Simulation summary

We ran GGA-PBEsol on SnSi4C5 [R3m] (+3% uniaxial strain along [11-20], other dimensions held) and found that its electron effective mass m* is 0.38 m0.

When the barium zirconium titanium oxide Ba2ZrTiO6 [P4/mmm] (+1.5% shear, axes [001] and [110]) is calculated with GGA-PBE, the electron effective mass m* is 0.64 m0.

When Pb2ZrTiO6 (PZT 50/50) [P4mm] (ε_biax = -3% in the (100) plane) is calculated with GGA-PBEsol (remark: doubtful), the electron effective mass m* is 0.41 m0.

We ran GGA-PBE on Li3SbO4 (lithium orthoantimonate) [P-43m] and found that its electron effective mass m* is 0.80 m0.